Calculated properties

TiV2W (Immm, no. 71) by HSE12s → theoretical energy gap 0.00 eV
Ti3Ru4Sb (R-3m) by BEEF-vdW → volume 15.2 Å³ per atom
C14H6Br2O2 (P-1, no. 2), at 8 GPa by MGGAC (remark: doubtful) → electron effective mass m* 1.56 mₑ
Hf2Fe7 (C2/m, no. 12), +1.12% shear strain between [100] and [010] by PBEsol → total magnetic moment per atom 1.45 μB/atom